ωB97M-V//ωB97X-D3(BJ) gives the gas-phase abstraction SiH(CH3)3 + NH2 → SiH(CH2)(CH3)2 + NH3 (remark: this method missed its lab check on activation energies) an enthalpy of activation at 298 K (doublet pathway, from separated reactants) of 33.0 kJ mol⁻¹.
PW6B95-D3(BJ)//ωB97X-D3(BJ) gives the gas-phase ligand exchange Pt(CH3)3Cp + Al(CH3)3 → Pt(CH3)4 + Al(CH3)2Cp (remark: not checked against measurements; the saddle lies below the separated products) a ΔH‡(298 K) relative to separated reactants on the singlet surface of 36.9 kJ mol⁻¹.
CCSD(T)//ωB97X-D3(BJ) gives the gas-phase protolysis ReCl5 + CH3OH → Re(CH3O)Cl4 + HCl (remark: the same calculation in ωB97M-V missed its lab check on activation energies; strong spin-orbit coupling is left out; its basis overbinds saddles with such heavy atoms, so the barrier is probably too low) a TS enthalpy relative to isolated reactants (triplet surface, T = 298 K) of -5.0 kJ mol⁻¹.
CCSD(T)//ωB97X-D3(BJ) predicts that the gas-phase reaction of HfCl4 with (CH3)2NNH2 to form Hf(CH3N(CH3)NH)Cl3 by proton transfer and HCl elimination (remark: the same calculation in ωB97M-V missed its lab check on activation energies; its basis overbinds saddles with such heavy atoms, so the barrier is probably too low) has a ΔH‡(298 K) relative to separated reactants on the singlet surface of 1.3 kJ mol⁻¹.
r²SCAN-D4//ωB97X-D3(BJ) gives the gas-phase ligand exchange SiH3N(CH3)2 + Si(CH3)3(N(CH3)2) → SiH2(N(CH3)2)2 + SiH(CH3)3 (remark: not checked against measurements; part of the path wasn't followed, so the barrier may be higher) a ΔH‡(298 K) relative to separated reactants on the singlet surface of 97.7 kJ mol⁻¹.
ωB97M-V//ωB97X-D3(BJ) gives the gas-phase addition Mo((CH3)3CN)2(N(CH3)2)2 + HCl → Mo((CH3)3CNH)((CH3)3CN)(N(CH3)2)2Cl (remark: not checked against measurements) a ΔH‡(298 K) relative to separated reactants on the singlet surface of -31.8 kJ mol⁻¹.
PW6B95-D3(BJ)//ωB97X-D3(BJ) predicts that the formation of PtH(CH3O)(CH3)2(CO)2 from Pt(CH3)2(CO)2 and CH3OH by gas-phase oxidative addition (remark: the same calculation in ωB97M-V missed its lab check on activation energies) has a ΔH‡(298 K) relative to separated reactants on the singlet surface of 281.4 kJ mol⁻¹.
PW6B95-D3(BJ)//ωB97X-D3(BJ) gives the gas-phase ligand exchange Mo(CH2CHCH2)Cp(CO)2 + SiCl4 → MoCpCl(CO)2 + SiCl3CH2CHCH2 (remark: not checked against measurements; part of the path wasn't followed, so the barrier may be higher) a ΔH‡(298 K) relative to separated reactants on the singlet surface of 162.1 kJ mol⁻¹.
r²SCAN-D4//ωB97X-D3(BJ) predicts that the gas-phase reaction MoBr4 + HCOOH → Mo(HCOO)Br3 + HBr (remark: the same calculation in ωB97M-V missed its lab check on activation energies) has a TS enthalpy relative to isolated reactants (triplet surface, T = 298 K) of 33.0 kJ mol⁻¹.
ωB97M-V//ωB97X-D3(BJ) gives the gas-phase abstraction Pt(MeCp)(CH3)3 + Br → Pt(cyclo[C(CH2)CHCHCHCH])(CH3)3 + HBr (remark: this method missed its lab check on activation energies; the saddle lies below the separated products) an enthalpy of activation at 298 K (doublet pathway, from separated reactants) of 19.1 kJ mol⁻¹.
r²SCAN-D4//ωB97X-D3(BJ) predicts that the gas-phase protolysis WOF2I2 + HI → WOFI3 + HF (remark: the same calculation in ωB97M-V missed its lab check on activation energies) has a ΔH‡(298 K) relative to separated reactants on the singlet surface of 61.1 kJ mol⁻¹.
CCSD(T)//ωB97X-D3(BJ) gives the gas-phase reaction Al(CH3)3 + CH3CH2OH → Al(CH3CH2O)(CH3)2 + CH4 (remark: the same calculation in ωB97M-V missed its lab check on activation energies) a ΔH‡(298 K) relative to separated reactants on the singlet surface of -21.6 kJ mol⁻¹.
ωB97M-V//ωB97X-D3(BJ) gives the gas-phase protolysis Co(Me-amd)2 + N2H4 → Co(Me-amd)(NH2NH) + HMe-amd (HMe-amd: N,N'-dimethylacetamidine, Me-amd: N,N'-dimethylacetamidinate) (remark: this method missed its lab check on activation energies; the saddle lies below the separated products) a Δ‡H at 298 K (quartet path, vs. separated reactants) of -27.3 kJ mol⁻¹.
r²SCAN-D4//ωB97X-D3(BJ) gives the gas-phase oxidative addition Rh(EtCp) + HF → RhH(EtCp)F (remark: the same calculation in ωB97M-V missed its lab check on activation energies) a TS enthalpy relative to isolated reactants (triplet surface, T = 298 K) of -12.0 kJ mol⁻¹.
r²SCAN-D4//ωB97X-D3(BJ) gives the gas-phase protolysis HfI4 + CH3CH2OH → Hf(CH3CH2O)I3 + HI (remark: the same calculation in ωB97M-V missed its lab check on activation energies) a ΔH‡(298 K) relative to separated reactants on the singlet surface of -8.9 kJ mol⁻¹.
PW6B95-D3(BJ)//ωB97X-D3(BJ) gives the gas-phase ligand-exchange reaction Al(CH3)2Cl + SiH2I2 → Al(CH3)2I + SiH2ClI (remark: not checked against measurements) a ΔH‡(298 K) relative to separated reactants on the singlet surface of 31.9 kJ mol⁻¹.
ωB97M-V//ωB97X-D3(BJ) predicts that the gas-phase oxidative addition RuH2(PF3)3 + SiH2Cl2 → RuH2(SiH2Cl)Cl(PF3)3 (remark: this method missed its lab check on activation energies) has a ΔH‡(298 K) relative to separated reactants on the singlet surface of -29.0 kJ mol⁻¹.
PBE0-D3(BJ)//ωB97X-D3(BJ) gives the gas-phase reaction TaH(CH3O)4 + H2 → TaH2(CH3O)3 + CH3OH (remark: the same calculation in ωB97M-V missed its lab check on activation energies; the saddle lies below the separated products) a ΔH‡(298 K) relative to separated reactants on the singlet surface of 111.7 kJ mol⁻¹.
PBE0-D3(BJ)//ωB97X-D3(BJ) predicts that the gas-phase ligand-exchange reaction MoOCl3 + Zn(C2H5)2 → MoO(C2H5)Cl2 + Zn(C2H5)Cl (remark: not checked against measurements; a lower saddle may exist) has an enthalpy of activation at 298 K (doublet pathway, from separated reactants) of -18.5 kJ mol⁻¹.
PW6B95-D3(BJ)//ωB97X-D3(BJ) predicts that the gas-phase reaction MoCl4 + HBr → MoBrCl3 + HCl (remark: the same calculation in ωB97M-V missed its lab check on activation energies) has a TS enthalpy relative to isolated reactants (triplet surface, T = 298 K) of 50.3 kJ mol⁻¹.
r²SCAN-D4//ωB97X-D3(BJ) gives the gas-phase abstraction Pt(CH3)2(cod) + NH2 → Pt(CH2)(CH3)(cod) + NH3 (cod: 1,5-cyclooctadiene) (remark: the same calculation in ωB97M-V missed its lab check on activation energies) an enthalpy of activation at 298 K (doublet pathway, from separated reactants) of -3.0 kJ mol⁻¹.
PW6B95-D3(BJ)//ωB97X-D3(BJ) predicts that the gas-phase oxidative addition Ir(Me-amd)(CO) + CH3OH → IrH(Me-amd)(CH3O)(CO) (Me-amd: N,N'-dimethylacetamidinate) (remark: the same calculation in ωB97M-V missed its lab check on activation energies) has a ΔH‡(298 K) relative to separated reactants on the singlet surface of -40.3 kJ mol⁻¹.
CCSD(T)//ωB97X-D3(BJ) gives the formation of RuH(CH3O)Cl2(CO)2 from RuCl2(CO)2 and CH3OH by gas-phase oxidative addition (remark: the same calculation in ωB97M-V missed its lab check on activation energies; its basis overbinds saddles with such heavy atoms, so the barrier is probably too low) a ΔH‡(298 K) relative to separated reactants on the singlet surface of 107.6 kJ mol⁻¹.
PW6B95-D3(BJ)//ωB97X-D3(BJ) predicts that the gas-phase protolysis Ru(CH3)Cp(CO)2 + CH3CH2OH → Ru(CH3CH2O)Cp(CO)2 + CH4 (remark: the same calculation in ωB97M-V missed its lab check on activation energies) has a ΔH‡(298 K) relative to separated reactants on the singlet surface of 201.9 kJ mol⁻¹.
r²SCAN-D4//ωB97X-D3(BJ) predicts that the gas-phase protolysis MoO2(acac)2 + N2H4 → MoO2(NH2NH)(acac) + Hacac (Hacac: acetylacetone (enol), acac: acetylacetonate) (remark: the same calculation in ωB97M-V missed its lab check on activation energies; the saddle lies below the separated products) has a ΔH‡(298 K) relative to separated reactants on the singlet surface of 4.5 kJ mol⁻¹.
PW6B95-D3(BJ)//ωB97X-D3(BJ) gives the vapor-phase oxidative addition Rh(Me-amd)(CO)2 + Si2H6 ⟶ Rh(Me-amd)(SiH3)2(CO)2 (Me-amd: N,N'-dimethylacetamidinate) (remark: the same calculation in ωB97M-V missed its lab check on activation energies) a ΔH‡(298 K) relative to separated reactants on the singlet surface of 38.4 kJ mol⁻¹.
PW6B95-D3(BJ)//ωB97X-D3(BJ) predicts that the gas-phase abstraction pathway from B(CH3)3 + Br to B(CH2)(CH3)2 + HBr (remark: the same calculation in ωB97M-V missed its lab check on activation energies; the saddle lies below the separated products) has an enthalpy of activation at 298 K (doublet pathway, from separated reactants) of 24.8 kJ mol⁻¹.
PBE0-D3(BJ)//ωB97X-D3(BJ) gives the gas-phase reaction MoCp2 + B(OH)(OSiH3)2 → MoH(OB(OSiH3)2)Cp2 (second reactant: a molecular model of boron's hydroxyl; surface modeled: silica) (remark: not checked against measurements) a TS enthalpy relative to isolated reactants (triplet surface, T = 298 K) of 88.7 kJ mol⁻¹.
ωB97M-V//ωB97X-D3(BJ) gives the gas-phase ligand-exchange reaction RhF6 + BCl3 → RhClF5 + BCl2F (remark: not checked against measurements) a Δ‡H at 298 K (quartet path, vs. separated reactants) of -78.6 kJ mol⁻¹.
PBE0-D3(BJ)//ωB97X-D3(BJ) gives the gas-phase reaction AlH(CH3)Cl + HCl → AlHCl2 + CH4 (remark: the same calculation in ωB97M-V missed its lab check on activation energies) a ΔH‡(298 K) relative to separated reactants on the singlet surface of -6.6 kJ mol⁻¹.
r²SCAN-D4//ωB97X-D3(BJ) predicts that the gas-phase oxidative addition Pt(CH3)2(cod) + Cl2 → Pt(CH3)2(cod)Cl2 (cod: 1,5-cyclooctadiene) (remark: the same calculation in ωB97M-V missed its lab check on activation energies) has a ΔH‡(298 K) relative to separated reactants on the singlet surface of 52.1 kJ mol⁻¹.